{"compound": "ordered Hf0.5Zr0.5O2", "space_group": "Pc, monoclinic", "system": "F substitutional on O, chemically ordered alloy, most stable configuration at every charge state", "method": "HSE06", "remark": "its two charges lie on unlike sites or axes; not checked against measurements", "(0/1+) level relative to the valence band maximum [eV]": 5.27, "pressure coefficient of the (+1/0) transition level relative to the valence band maximum [meV/GPa]": 14, "pressure coefficient of E_C − ε(+1/0) [meV/GPa]": -3}
{"compound": "4H-SiC", "system": "H-N pair (H(i)–N(i)), spin state with total moment 1 μB for defect charge +1 and 0 μB for defect charge 0", "method": "DD-r²SCAN", "(0/1+) level relative to the valence band maximum [eV]": 0.76, "donor ionization energy (0/1+) [eV]": 2.74}
{"compound": "lone Ni adatom on free-standing Cairo-pentagonal monolayer PdSe2", "method": "r²SCAN+rVV10 with spin–orbit coupling", "remark": "such values missed their lab check", "(0/1+) level relative to the valence band maximum [eV]": -0.45, "donor ionization energy (0/1+) [eV]": 2.05, "ε(+1/0) − E_vac [eV]": -6.06, "acceptor ionization energy (1−/0) [eV]": 1.23, "(1−/0) level's depth below the conduction band minimum [eV]": 0.37, "ε(0/-1) − E_vac [eV]": -4.37}
{"compound": "romarchite (SnO)", "system": "Ta substitutional on Sn", "method": "HSE06 + a hydrogenic model with r²SCAN's band mass", "remark": "an unsure finite-size correction; spin-orbit coupling matters here, and is left out; less sure for a partly filled d or f shell; this method missed its lab check", "(0/1+) level relative to the valence band maximum [eV]": 0.33, "donor ionization energy (0/1+) [eV]": 0.01}